beta-Si3N4 in P63/m, Sn on Si's site, net spin 1 μB at charge -1 and 0 μB at charge -2 | r²SCAN (remark: one charge is never the lowest (negative U); it has rearranged away from the named sites; one vibration describes it poorly; such barriers missed their lab check, and real ones can be far lower) | ΔE_b for electron capture, q = -1 (classical, from potential energy curves along the configuration coordinate): 0.09 eV | classical hole trapping barrier from configuration-coordinate potential energy curves, defect charge -2 before capture: 1.92 eV
monoclinic hafnium oxide, Hg replacing Hf, net spin moment: 1 μB for charge -3, 0 μB for charge -4, metastable defect configuration for charge -4 | DD-r2SCAN (remark: one charge is never the lowest (negative U); one vibration describes it poorly; such barriers missed their lab check, and real ones can be far lower) | ΔE_b for electron capture, q = -3 (classical, from potential energy curves along the configuration coordinate): 0.20 eV | nonradiative electron capture barrier in the Marcus approximation, charge state -3 before capture: 0.07 eV
alpha-quartz silica in No. 154, C interstitial, N↑ − N↓ equivalent to 1 μB at q = -1 and 0 μB at q = -2 | r²SCAN (remark: such barriers missed their lab check, and real ones can be far lower) | ΔE_b for electron capture, q = -1 (classical, from potential energy curves along the configuration coordinate): 0.10 eV | nonradiative electron capture barrier in the Marcus approximation, charge state -1 before capture: 0.10 eV